DFT results

formula & space group & functional & remark & result \\
\hline
BaSb$_2$P & C2/m & SOGGA11 & doubtful: it relaxed to a cell whose proportions differ from the given one's by over 8% & heat of formation -0.50 eV/atom \\
TiAlO3 & Pnma & WC & doubtful: it includes the strain energy of another functional's geometry & ΔE$_{mix}$ vs. Pbcn Al$_2$O$_3$ and Pbcn Ti$_2$O$_3$ 61.40 meV/atom \\